DFT results

| Formula | Space group | System | Method | Remark | Result |
|---|---|---|---|---|---|
| Ag3In | Pmm2 | - | DFT-PBEsol | doubtful: the cells may differ in a second way, such as a distortion that only some of them made, so their differences needn't come from the stated change | mean Fermi speed 10.39 10⁵ m/s; orientationally averaged unscreened plasma frequency 7.899 eV; directionally averaged resistivity–mean free path product 10.13 10⁻¹⁶ Ω m² |
| MgMoRh2 | P4/mmm | - | DFT-PBEsol | doubtful | mean Fermi speed 4.920 10⁵ m/s |
| NbRuNiCu | Pmmm | - | DFT-r2SCAN | - | mean Fermi speed 3.883 10⁵ m/s |
| Pt3Al | P-6m2 | on the lattice of Au3Al | r2SCAN-L | doubtful | mean Fermi speed 5.459 10⁵ m/s |
| ZrS | P4/nmm | +1.6% biaxial strain in the (110) plane, other dimensions held | optB88-vdW | doubtful | mean Fermi speed 4.422 10⁵ m/s |
| WMoRh2 | Pmm2 | - | rSCAN | doubtful | mean Fermi speed 5.180 10⁵ m/s |
| TiAlC2 | P3m1 | on the lattice of WAlC2 | DFT-r2SCAN | - | mean Fermi speed 1.683 10⁵ m/s; spin polarisation of the electronic states near the Fermi level -92.91 % |
| AuPd | I41/amd | - | TM | doubtful | mean Fermi speed 3.188 10⁵ m/s |
| GaGe | P4/nmm | - | DFT-HSE06 | doubtful | mean Fermi speed 12.25 10⁵ m/s |
| Al2BiSe | R-3m | - | MS-B86bl | doubtful | mean Fermi speed 9.625 10⁵ m/s |
| L12 Pt3Pd | - | on the lattice of Pt3Ag | r2SCAN+SOC | doubtful | mean Fermi speed 2.808 10⁵ m/s |
| Zn3Cd | Pm-3m | - | MS-B86bl | doubtful | mean Fermi speed 13.28 10⁵ m/s |